Q: What does HSE06 give for substitutional I on the Te site (I_Te) in Mg3CdTe4 (P-43m, No. 215) (an ordered alloy)?
A: The distance from the I atom to its nearest neighbour, Mg (charge -1) is 2.78 Å and the displacement of the I atom from the lattice site (charge -1) is 0.58 Å.